Computed values

r2SCAN run on BaZrV2O8 (space group P-3m1) finished: gap slope with pressure = 12.9 meV/GPa, calculated gap slope with log volume = -0.88 eV, calculated least direct gap slope with log volume = -0.88 eV, hydrostatic bulk modulus = 68.5 GPa
r2SCAN+rVV10 run on Ba2SbI (space group R-3m) finished: gap slope with pressure = -119 meV/GPa, calculated gap slope with log volume = 2.76 eV, calculated least direct gap slope with log volume = 2.65 eV, hydrostatic bulk modulus = 23.2 GPa
r2SCAN run on KMgH3 (space group Pm-3m, no. 221) finished: gap slope with pressure = 98.5 meV/GPa, calculated gap slope with log volume = -3.70 eV, calculated least direct gap slope with log volume = -5.37 eV, hydrostatic bulk modulus = 37.5 GPa
r2SCAN+rVV10 run on Tl6SeS2 (space group P31m, no. 157) finished: gap slope with pressure = -11.9 meV/GPa, calculated gap slope with log volume = 0.27 eV, calculated least direct gap slope with log volume = 0.96 eV, hydrostatic bulk modulus = 22.5 GPa
r2SCAN+U run on NiTiWO6 (space group P-31c) finished: gap slope with pressure = -7.0 meV/GPa, calculated gap slope with log volume = 1.06 eV, calculated least direct gap slope with log volume = 0.93 eV, log moment slope with log volume = 0.06, hydrostatic bulk modulus = 150 GPa
r2SCAN run on K3(SeO4)F (space group I4/mcm) finished: gap slope with pressure = 75.2 meV/GPa, calculated gap slope with log volume = -2.39 eV, calculated least direct gap slope with log volume = -2.61 eV, hydrostatic bulk modulus = 31.8 GPa
r2SCAN+rVV10 run on BaGa2GeSe6 (space group P1) finished: gap slope with pressure = -72.4 meV/GPa, calculated gap slope with log volume = 2.43 eV, hydrostatic bulk modulus = 33.6 GPa
r2SCAN+rVV10 run on BiMnSe2Br (space group Pnma, no. 62) finished: gap slope with pressure = 5.7 meV/GPa, calculated gap slope with log volume = -0.23 eV, log moment slope with log volume = 0.12, hydrostatic bulk modulus = 40.2 GPa